Computed values

| Crystal | Space group | Theory | Remark | Energy of mixing from AgAlSeTe and AgGaSeTe in the I212121 structure [meV/atom] |
|---|---|---|---|---|
| Ag4 Al3 Ga1 Se4 Te4 | C2, monoclinic | DFT (LDA) | doubtful: it includes the strain energy of another functional's geometry | 0.466 |